DFT results

## hexagonal Ba2 Ni1 Pt1 Sb2 (#187)
GAM results
magnetic moment per atom: 0.07 μ_B/atom

## orthorhombic Si4 Ti1 V1 (#22), -1.5% isotropic strain within the (001) plane
r2SCAN results
density of electronic states g(E) within roughly 0.2 eV on either side of the Fermi level: 0.320 states/eV per atom
E_strained − E_unstrained: 7.327 meV atom⁻¹
average of the two in-plane principal stresses (tension taken as positive): -6.004 GPa

## monoclinic O6 Th1 Ti1 Zr1 (#8), under uniaxial strain of +1.6% in the [100] direction
PBEsol results
remark: doubtful: two programs disagree under PBEsol
electron effective mass m*: 3.47 m₀

## LaAu (R-3m)
r2SCAN results
density of electronic states g(E) within roughly 0.2 eV on either side of the Fermi level: 0.930 states/eV per atom
average electron speed at the Fermi level: 4.626 10⁵ m/s
Hill-averaged shear modulus GH: 11.10 GPa
Young's modulus E in the Hill approximation: 31.35 GPa
energy difference ΔE with respect to the Pnma phase: 118.9 meV atom⁻¹
Poisson's ratio (Hill): 0.412

## cubic Lu3 Sb4 Sc1 (#221), under uniaxial strain of -1.5% in the [111] direction
rMS-RPBEl results
spectral reflectance at 589 nm: 44.34 %
optical constant n at 589 nm: 3.702
optical constant n at 193 nm: 1.503
imaginary part of the refractive index at 193 nm: 2.085

## tetragonal C1 Ga2 S1 (#115), fixed Al₂CS cell
r2SCAN results
electron effective mass m*: 0.27 m₀

## monoclinic Ag1 Cu1 In2 Se2 Te2 (#5)
PBEsol results
V/N: 28.4 Å³ per atom

## tetragonal Co1 Hf2 In1 (#123), (001)-layered antiferromagnetic order
HISS results
calculated E_gap: 0.00 eV

## rhombohedral Al1 In4 N4 Sb1 (#160), +2% biaxial (0001) strain at constant perpendicular cell length
r2SCAN results
calculated E_gap: 0.00 eV

## rhombohedral silver gallium disulfide (#166), +0.75% [11-20]/[1-100] shear strain
evGW0@r2SCAN results
calculated min. direct gap: 2.540 eV
lab value: unstrained AgGaS2 (chalcopyrite, I-42d): band gap = 2.64 eV (298 K, direct)

## trigonal ordered In₀.₇₅Ga₀.₂₅Se (#156)
PET-OMat-S+D3(BJ) (machine-learned potential) results
V/N: 28.1 Å³ per atom

## monoclinic Ni1 Pd2 Sn4 (#8)
PBEsol results
density of electronic states g(E) within roughly 0.2 eV on either side of the Fermi level: 0.374 states/eV per atom

## tetragonal Al1 C1 Co1 Ni2 (#123)
PET-OMat-S (machine-learned potential) results
V/N: 10.6 Å³ per atom

## orthorhombic Ba1 Hf2 O6 Pb1 (#25), +2.25% [001]/[010] shear strain
PBEsol results
electron effective mass m*: 0.95 m₀

## CrNi6Sn (P4/mmm)
PET-OMat-S (machine-learned potential) results
C44: 103.4 GPa
Poisson's ratio (Hill): 0.298
polycrystalline longitudinal elastic wave velocity vl: 5.597 km/s
shear sound speed (polycrystalline): 3.002 km/s
Debye temperature (elastic): 436.1 K

## monoclinic C₂₆H₁₆O₂ (#14), at a pressure of 1.5 GPa
rVV10 results
electron effective mass m*: 1.19 m₀